DFT results

Q: What does MN12-SX give for VNO5 (P4/nmm)?
A: The calculated smallest valence-to-conduction band gap at the same k-point is 3.574 eV.

Task: estimate the LDA result for S2 Se4 Zr3 (No. 156).
Answer: calculated smallest valence-to-conduction band gap at the same k-point 0.779 eV

Task: estimate the r2SCAN50 result for Ge1 S1 Se5 Sn2 (No. 156).
Answer: calculated smallest valence-to-conduction band gap at the same k-point 3.087 eV

Task: estimate the HSE06 result for In1 O1 (No. 139).
Answer: calculated smallest valence-to-conduction band gap at the same k-point 1.618 eV

Q: What does M11 give for Li1 Nb1 Os1 Pb1 (No. 216)?
A: The calculated smallest valence-to-conduction band gap at the same k-point is 5.937 eV.

Task: estimate the HSE06 result for As4 Cd1 Ga4 Se1 (No. 160).
Answer: calculated smallest valence-to-conduction band gap at the same k-point 1.169 eV

Q: What does HISS give for Cl2 Rb1 (No. 12) (on the lattice of CsCl2)?
A: The calculated smallest valence-to-conduction band gap at the same k-point is 5.253 eV.

Task: estimate the DD-r2SCANH result for F6 Sn1 Sr1 (No. 149).
Answer: calculated smallest valence-to-conduction band gap at the same k-point 12.29 eV